At the HISS level, O-deficient site (V_O) with added N close to the a-HfO₂/a-InGa₃Zn₂O₈ interface (z = 1.0 Å into amorphous HfO₂, with z = 0 at interface 1) (remark: one site in one model; a metastable level in HSE06; the same calculation in HSE06 missed its lab check) shows a transition level above valence band of amorphous InGa3Zn2O8 (0/-1) of 2.79 eV.
At the r2SCAN level, tungsten on the gallium site near the interface of a-Al₂O₃ on a-InGa₃Zn₂O₈ (z = 6.3 Å into amorphous InGa₃Zn₂O₈, with z = 0 at interface 1) (remark: one site in one model; one charge is only metastable; the glass itself may hold the carrier; the same calculation in HSE06 missed its lab check) shows a transition level above valence band of amorphous InGa3Zn2O8 (+2/+1) of 2.37 eV.